Computed values

Within rev-vdW-DF2, H abstraction, Mo((CH3)3CN)2(N(CH3)2)2(ads) → Mo((CH3)3CN)2(CH3NCH2)(N(CH3)2)(ads) + H(ads), on Mo(110) with 24.0 B atoms/nm² preadsorbed (surface cell area 1.75 nm²) (remark: the search may have missed a lower arrangement of the layer) is found to have a ν_imag of the transition state (magnitude, slab frozen) of 776 cm⁻¹, a net adsorbate charge at the transition state from Bader analysis of -0.90 e and a zero-point energy contribution to the forward activation barrier of -0.18 eV.